DFT results

RhNi15Fe4 [P4/mmm] was studied in DFT-r2SCAN, where its EFG V_zz (Rh) equals -1.35 ×10²¹ V/m² and its η_Q(Rh) equals 0.00.
Nb2Sc4Si3C3 [C2/c] was studied in DFT-r2SCAN, where its EFG V_zz (Nb) equals 2.05 ×10²¹ V/m², its η_Q(Nb) equals 0.52, its absolute value of the nuclear quadrupole coupling constant of niobium equals 15.9 MHz and its highest nuclear quadrupole resonance frequency of niobium equals 2.58 MHz.